We ran HSE12 on Cd3Pt4Ga [I4/mmm] and found that its volume is 16.4 Å³ per atom.
When TlMgAlCl6 [P312] is calculated with DFT (PBEsol), the mean electron mass is 1.04 electron masses.
When RhPd3Zn4 [P4/mmm] is calculated with DFT (PBEsol), the calculated band gap is 0.00 eV.
We ran DFT (r2SCAN) on KInO₂ [P6₃/mmc] and found that its static permittivity is 9.5.
We ran vdW-DF3-opt1 on ScAuS₂ [R3̄m] and found that its energy of formation is -1.32 eV per atom.
When Y₂LuAlO [P4/mmm] (under 5 GPa pressure) is calculated with DFT (r2SCAN), the lattice constant a is 4.661 Å, the lattice constant c is 4.483 Å, the density is 6.749 g/cm³, the mean distance to the nearest neighbour is 2.475 Å, the shortest distance from Lu to its first shell of neighbours is 2.241 Å and the longest distance from Lu to its first shell of neighbours is 2.241 Å.
When SrCuGe [P6₃/mmc] ((112̄0) in-plane biaxial strain of +1.6%, no out-of-plane cell relaxation) is calculated with DFT (PBEsol) (remark: without LO-TO splitting), the top optical phonon is 219 cm⁻¹.
We ran SevenNet-0+D3(BJ) (machine-learned potential) on SrO₃ [Aea2] and found that its energy of formation is -1.51 eV per atom.